crystal	space group	theory	hole eff. mass (directional harmonic avg.) [m₀]
YSiTe$_3$	P-31m	r2SCAN+rVV10	0.356